We ran r²SCAN with spin-orbit coupling on In3NbTe4 (space group I-43m) and found that its r²SCAN linear spin-splitting constant α_VBM is 0.54 eV Å and its valley splitting at the valence band maximum (r2SCAN) is 0.000 meV.
We ran r²SCAN with spin-orbit coupling on Nb3TeBr7 (space group P3m1) and found that its r²SCAN linear spin-splitting constant α_VBM is 0.05 eV Å and its valley splitting at the valence band maximum (r2SCAN) is 0.000 meV.